DFT results

Crystal; Space group; Theory; Remark; Highest zone-center phonon [cm-1]
KRb₂Cu₃P₂; R-3m; DFT-PBEsol; without LO-TO splitting; 370